In_i in CDO (SiCOH), CH3/Si = 2/3, charge state q = 0, lowest-energy site per supercell, averaged over supercells by PBEsol on r2SCAN geometries (remark: not checked against measurements; the glass is a bond-switching model) -> solution energy (against bulk In) 2.45 eV, solution energy (against a free In atom) -0.27 eV
gas-phase dissociation MoCl2(OEt)⁻ → MoCl(OEt) + Cl⁻ by ωB97M-V//ωB97X-D3(BJ) (remark: not checked against measurements) -> dissociation energy at 0 K 2.37 eV
monoclinic HfO2, tantalum-on-hafnium substitution (Ta(Hf)), charge state -1, total spin 1, approximate point group C1 by DFT-HSE06 -> net spin on all the Hf atoms 0.19 electrons, net spin on all the O atoms 0.53 electrons, net spin on all the Ta atoms 1.28 electrons
alpha-AlF3, silicon-on-fluorine substitution (Si(F)) by DFT-r2SCAN -> distance from the Si atom to its nearest neighbour, F (charge +3) 1.65 Å, displacement of the Si atom from the lattice site (charge +3) 1.04 Å, distance from the Si atom to its nearest neighbour, F (charge +2) 1.69 Å, displacement of the Si atom from the lattice site (charge +2) 1.04 Å, distance from the Si atom to its nearest neighbour, F (charge +1) 1.75 Å, displacement of the Si atom from the lattice site (charge +1) 0.94 Å
O vacancy with added S near the amorphous Al2O3/amorphous InGaZnO4 interface, z = 0.7 Å into amorphous InGaZnO4, with z = 0 at interface 2 by HISS (remark: one site in one model; a lower structure may be missing; a nearby site is lower; a lower state of another sort isn't counted; includes a wider rearrangement of the stack; not checked against measurements) -> binding energy (positive if bound) relative to a free S atom (charge +2 before and after) 1.60 eV
monoclinic (P21/c) HfO2 where Gd occupies 3.12% of the cation sites and F occupies 1.56% of the anion sites, relaxed lattice parameters and positions (zero stress), one Hf31GdO63F SQS, no configurational averaging by HSE06 on r2SCAN+rVV10 geometries (remark: not checked against measurements; 4f levels left out) -> highest filled level relative to the polar Pca21 phase's (aligned at the anions) 0.03 eV, lowest empty level relative to the polar Pca21 phase's (aligned at the anions) -0.34 eV
surface reaction SiHF_ads → SiH_ads + F_ads on single-crystal Mo(321) by harmonic transition-state theory on rev-vdW-DF2 (remark: this method missed its lab check on barriers) -> log10 of the forward rate constant in s⁻¹ (200 °C) 8.1, log10 of the forward rate constant in s⁻¹ (300 °C) 8.9, log10 of the forward rate constant in s⁻¹ (400 °C) 9.4, log10 of the backward rate constant in s⁻¹ (300 °C, per site at unit coverages) 4.3
pyrrole adsorbed on TiN(111), with a full layer of NH in the places of the next N, associative (non-dissociative) adsorption at 1.08 nm⁻² by rev-vdW-DF2 (remark: not checked against measurements; an idealized termination) -> adsorption energy (negative if bound) -0.39 eV
H on Se's site in free-standing monolayer InSe by r2SCAN+rVV10 + SOC (remark: such values missed their lab check) -> transition level above valence band (+1/0) 1.08 eV, transition level below conduction band (+1/0) 0.96 eV, transition level relative to the vacuum level (+1/0) -5.16 eV, transition level above valence band (0/-1) 1.46 eV, transition level below conduction band (0/-1) 0.59 eV, transition level relative to the vacuum level (0/-1) -4.78 eV
a-Al2O3/ML-MoS2, O dangling bond (backed by two Al) with added H (charge 0; 1.7 Å into the amorphous Al2O3 from the interface; nearest its centre are H at 0.5 Å, O at 0.5 Å and Al at 2.2 Å) in a stack by PBEsol on HSE06+D3(BJ) geometries (remark: atoms' shifts narrowly missed their lab check; one small model of the interface; includes a wider rearrangement of the stack) -> initial-state O 1s binding-energy shift caused by the defect (one atom 0.5 Å from the defect's centre) -0.25 eV, initial-state Al 2p binding-energy shift caused by the defect (one atom 2.2 Å from the defect's centre, the lower in value of 2 sorts there) -0.50 eV, initial-state Al 2p binding-energy shift caused by the defect (one atom 2.2 Å from the defect's centre, the higher in value of 2 sorts there) 0.20 eV, initial-state O 1s binding-energy shift caused by the defect (one atom 2.7 Å from the defect's centre) 0.12 eV, initial-state O 1s binding-energy shift caused by the defect (one atom 2.8 Å from the defect's centre) 0.80 eV, initial-state O 1s binding-energy shift caused by the defect (one atom 3.0 Å from the defect's centre) 0.03 eV
gas-phase protolysis RhCp(CO)2 + HI → RhI(CO)2 + CpH by CCSD(T)//ωB97X-D3(BJ) (remark: the same calculation in ωB97M-V missed its lab check on transition metals' reaction enthalpies) -> reaction enthalpy at 298 K 78.9 kJ/mol
zinc-blende Si0.5Ge0.5, nitrogen-on-silicon substitution (N(Si)), an ordered alloy, charge 0, spin 1/2, about Td symmetry, nucleus: Ge with 1 N at 2.13 Å and 3 Si at 2.44 Å, with the most spin, mean of 4 alike by DFT-HSE06 -> net spin on the atom (in its Voronoi cell) 0.096 electrons, net s spin on the atom (in its PAW sphere) 0.011 electrons, net p spin on the atom (in its PAW sphere) 0.035 electrons, net d spin on the atom (in its PAW sphere) 0.002 electrons
zinc-blende ZnS, tin-on-zinc substitution (Sn(Zn)), M_tot = 0 μ_B at q = +2, M_tot = 1 μ_B at q = +1 by DFT-HSE06 (remark: from an extrapolated curve; such barriers missed their lab check, and real ones can be far lower) -> classical capture barrier from the configuration-coordinate curves (electron capture at charge +2) 0.45 eV
monoclinic (P21/c) Hf0.5Zr0.5O2 with Dy on 6.25% of the cation sites and compensating vacancies on 1.56% of the O sites, stress-free, one quasi-random Hf15Zr15Dy2O63 cell by DFT (LDA) -> mean static permittivity (at fixed strain) 18.1, lowest principal static permittivity (at fixed strain) 15.2, middle principal static permittivity (at fixed strain) 18.6, highest principal static permittivity (at fixed strain) 20.3
amorphous Si3N4 with 4.3 NH2 and 4.3 NH per nm², reaction N-H* + MoCl5 → N-MoCl4* + HCl at a full inhibitor layer of benzoic acid (bound by PhCOOH + NH2* → C7H5O2* + NH3; 4.3 per nm²), 1.16 nm² cell by HSE06-D3(BJ)//r2SCAN+rVV10 (remark: not checked against measurements; a higher saddle may lie on the way; an unconfirmed saddle; its edge-sharing tetrahedra may be unusually reactive; its electronic state is in doubt; one patch of a glass that a learned potential made; the slab has a lower form) -> activation barrier (from the adsorbed state) 2.13 eV
the gas-phase dissociation 4-CF3C6H4NH2⁺ → C6H6N (SMILES Nc1cc[c]cc1) + CF3⁺, parent molecule: 4-(trifluoromethyl)aniline by ωB97M-V//ωB97X-D3(BJ) (remark: not checked against measurements) -> dissociation energy at 0 K 5.82 eV
*Al(CH3CH(CH2)CH3)3F → *Al(CH3CH(CH2)CH3)3 + *F on IrAl(110) (Al/Ir termination) by rev-vdW-DF2 (remark: this method missed its lab check; a bond is so stretched that an adsorbate may be little more than its pieces; the barrier may be far too high, as the path may not begin at the reactant's lowest pose) -> activation barrier from the adsorbed reactant 1.20 eV
bare (010) surface of NiSi (space group Pnma, b < a and b < c), Cl atom (in Cl3Ta; bonded to Ta) of reacted TaCl5 (split into Cl3Ta (on Ni and Si) and 2 × Cl (on Si)), θ = 0.89 nm⁻² by r2SCAN on r2SCAN+rVV10 geometries (remark: the thin slab distorts; the surface is metastable, as it has a lower form; other products may be lower) -> Bader charge of Cl (ground state) -0.50 e, Bader charge of Cl (with the core hole, counting its charge) 0.04 e, adsorbate's gain of Bader electrons with the core hole (which overstates the charge transfer) 0.82
gas-phase dissociative ionization e⁻ + Si(vinyl)F → SiF + C2H3⁺ + 2 e⁻ by r2SCAN-D4//ωB97X-D3(BJ) (remark: not checked against measurements) -> thermochemical threshold energy at 0 K 12.19 eV
Ir in Fm-3m, freestanding 1.11 nm (111) film, slab of 5 atomic layers, ordered Cl adlayer (7.8 atoms/nm²) on the top surface, 300 K, transport along [10-1] by DFT-r2SCAN (remark: not checked against measurements; the adsorbed atoms are so close that they probably repel and overlap) -> ballistic conductance per width 21.4 G₀/nm, ballistic conductance per cross-sectional area 1.49 ×10¹⁵ S/m², ratio to the bulk's ballistic conductance per area 0.742, ratio to the bulk's conductivity (at the same constant relaxation time) 0.488
Cr_ad on free-standing ML 2H-MoS2 by DFT-HSE06 (remark: not checked against measurements) -> binding energy of the free neutral atom to the sheet (positive if bound) 0.79 eV
3-cation-layer α-Al2O3(11-20) slab (corundum, R-3c) in vacuum, indices in the a, b, c = 4.8, 4.8, 13.0 Å setting, adsorbate-free by r2SCAN on r2SCAN+rVV10 geometries (remark: not checked against measurements; it may have no barrier to the lower form; only metastable) -> surface energy (mean of both faces) 2.3 J/m2, energy relative to the bulk α (corundum, R-3c) phase 834.6 meV per cation, magnitude of the difference between its faces' vacuum levels 0.00 eV
hydrolytic Si–N scission mediated by aqueous H3PO4 in a Si(NH2)3-NHSiH3 cluster representing silicon nitride, plus 3 explicit H2O, etchant conc. 1 M, proceeding associatively by ωB97M-V/SMD//B3LYP-D4 (remark: this method missed its lab check) -> electronic energy of the third intermediate relative to the separated reactants (adduct) -152.5 kJ/mol, electronic energy of the fourth transition state relative to the separated reactants (H transfer) -116.3 kJ/mol, electronic energy of the fourth intermediate relative to the separated reactants (adduct) -119.7 kJ/mol, electronic energy of the fifth transition state relative to the separated reactants (H transfer) -108.8 kJ/mol, electronic energy of the fifth intermediate relative to the separated reactants (adduct) -127.1 kJ/mol, electronic energy of the sixth transition state relative to the separated reactants (Si-N breaks) -87.1 kJ/mol
amorphous In-Ga oxide (In:Ga = 3:1), O atom (bonded to 2 In and 1 Ga; 3.67 Å from the defect) at an O vacancy (charge 0; the missing O was bonded to 4 In; nearest metals In at 1.8 Å, In at 2.2 Å, In at 2.3 Å, In at 2.4 Å and Ga at 3.6 Å) by DFT-r2SCAN (remark: such values missed their lab check; a learned potential made the glass) -> quadrupole coupling C_Q of ¹⁷O 6.06 MHz, field-gradient asymmetry η 0.37
TiSi2 in Fddd, Ti–Si vacancy pair, axes labelled so that c > b > a by RPBE + transition-state theory with r2SCAN vibrations (remark: the same calculation in r2SCAN missed its lab check on diffusion in compounds; a lower path may exist) -> log10 of the defect's own diffusion coefficient in cm²/s at 300 °C (along b) -14.7
amorphous MoO3 with 4.1 OH per nm² (a model of molybdenum's native oxide) versus amorphous SiO2 with 4.1 OH per nm², initial uptake of methoxo(methyl)bis(methylcyclopentadienyl)hafnium with no inhibitor, precursor at 10 Pa by transition-state theory on r2SCAN+rVV10 (no better than guessing on published processes) (remark: this method missed its lab check on sticking probabilities; first steps on ideal surfaces, not a film's selectivity; one patch of a glass that a learned potential made; the reference surface relaxed to a lower form; the slab has a lower form; this approach missed its lab check on selectivity; uptake on oxidised Mo is rough) -> log10 of the uptake rate on oxidised Mo over that on SiO2 (150 °C) 0.0, log10 of the uptake rate on oxidised Mo over that on SiO2 (250 °C) 0.6, log10 of the uptake rate on oxidised Mo over that on SiO2 (350 °C) 0.7
wurtzite-type GaN with calcium substituted on 8.33% and hafnium on 8.33% of the cation sites, (0001)-oriented film at 0% biaxial strain, single Ga40Ca4Hf4N48 special quasirandom structure by DFT (LDA) (remark: not checked against measurements) -> lattice constant a 3.235 Å, lattice constant c 5.183 Å
Ge(100)(2×1) with two F atoms per dimer (one on each Ge), etch step (*Ge)2(*GeF)GeF + HF(g) → (*Ge)(*GeF)GeF2 + *GeH (HF breaking the Ge-Ge back bond), simulation box with 1.28 nm² in-plane area by r2SCAN+rVV10 (remark: its k-points omit Γ, so the gap may be too wide) -> calculated gap of the thin slab with its surface states (before the step) 1.35 eV, calculated gap of the thin slab with its surface states (at the transition state) 1.24 eV, calculated gap of the thin slab with its surface states (with the products adsorbed) 1.36 eV
W on Ga's site with added H near the interface of amorphous SiO2 on amorphous InGaZnO4 (model 2), z = 4.0 Å into amorphous InGaZnO4, with z = 0 at interface 1 by HISS (remark: one site in one model; includes a wider rearrangement of the stack; an unsure charge correction; not checked against measurements) -> passivation reaction energy (negative if exothermic) exchanging atoms with H2 molecules (Fermi level at mid-gap of amorphous InGaZnO4) -1.20 eV
baddeleyite (ZrO2), hydrogen–hydrogen complex (H(i)–H(i)), charge -1, spin 1/2, about C1 symmetry, nucleus: Zr with 7 O at 2.05 to 2.28 Å, 5.72 Å from the atom with the most spin by DD-PBE0 on HSE06 geometries (remark: not checked against measurements; this charge is never the stable one) -> quadrupole coupling eQVzz/h of ⁹¹Zr -23.8 MHz
Zn-doped SrTiO3 perovskite (1 Zn replacing Sr per 8 f.u.), stress-free, space group Amm2 by r2SCAN+rVV10 (remark: not checked against measurements) -> share of O in the valence band edge 0.98, share of Ti in the conduction band edge 0.92, share of O in the conduction band edge 0.06
amorphous oxide of In and Ga in the atomic ratio 1:1, Ga atom (bonded to 5 O at 1.85 to 2.01 Å), non-defective cell, melt-quench realization 2 by r2SCAN with semicore states (remark: such values missed their lab check; a learned potential made the glass) -> quadrupole coupling C_Q of ⁷¹Ga -17.4 MHz